Simulation summary

r2SCAN+rVV10 predicts that Ca3MgSe4 [P4/mmm] has a magnetization M of 0.00 μ_B/atom.
DFT-r2SCAN gives CrN2 [P63/mmc] a magnetization M of 0.00 μ_B/atom.
DFT-r2SCAN predicts that ZrTa5C5 [Cm] has a magnetization M of 0.00 μ_B/atom.
r2SCANh predicts that PbTb2Te [I41/amd] (remark: 4f moments left out) has a magnetization M of 0.00 μ_B/atom.
r2SCAN+rVV10 gives GaS3Sn [P-31m] a magnetization M of 0.00 μ_B/atom.
r2SCAN+rVV10 predicts that Pb(HCO2)2 [P212121] has a magnetization M of 0.00 μ_B/atom.
DFT-r2SCAN gives CuGeY [P63/mmc] a magnetization M of 0.00 μ_B/atom.
DFT-r2SCAN predicts that Sc3UN4 [Cmmm] has a magnetization M of 0.00 μ_B/atom.
r2SCANh predicts that CCa16O48Sn15 [P-1] has a magnetization M of 0.00 μ_B/atom.
r2SCAN+U predicts that B2BaMnO5 [P21/c] has a magnetization M of 0.00 μ_B/atom.
optB86b-vdW gives Nd2O2Se [P-3m1] (remark: 4f moments left out) a magnetization M of 0.00 μ_B/atom.
DFT-r2SCAN gives AsBrCd2 [I-42d] a magnetization M of 0.00 μ_B/atom.